Calculated properties

Q: What does DD-PBE0 on HSE06 geometries give for Se on O's site in monoclinic ZrO2 (P21/c) (charge -1, spin 1/2, on the O site with 3 Zr at a mean 2.09 Å, about C1 symmetry)?
A: The total spin population on the O atoms is 0.28 electrons, the total spin population on the Se atoms is 0.01 electrons and the total spin population on the Zr atoms is 0.71 electrons.